GGA-PBEsol gives the Rh-Ni-Pd-Zn compound Rh4NiPdZn6 (No. 139) an energy of formation of -0.40 eV/atom.